Calculated properties

At the rev-vdW-DF2 level, the band of the antisymmetric Ga-C stretch of CH3 bonded to Ga (one mode per cell) at the reacting site after the step O-SiMe3* + GaMe3 → O-GaMe2* + SiMe4 (earlier: SiMe3(NMe2) binds at O-H and loses NMe2 as HNMe2) on α-cristobalite SiO2(101) with 4.9 single silanols per nm² (1.6 nm² cell) (remark: such values missed their lab check in r2SCAN+rVV10; the product may have lower forms) shows a harmonic wavenumber of 599 cm⁻¹.